First-principles data

crystal; symmetry; case; functional; volume per atom [Å³ per atom]
HfTi2Sn; Pmmm; -; DFT-PBEsol; 19
GaSiP; R3m; -; DFT-PBEsol; 20
Hg4STe3; P3m1; -; DFT-PBEsol; 32
Mg4Au4Al3Ga; P-43m; -; DFT-PBEsol; 20
NbAl; Cmmm; -; WC; 17
LuCu4In; F-43m; +1.2% biaxial strain in the (001) plane; PET-MAD-S 1.6 (machine-learned potential); 15
SrPbSe2; P4/mmm; -; rSCAN; 30
Zr2Ir3In2; R-3m; -; DFT-PBEsol; 19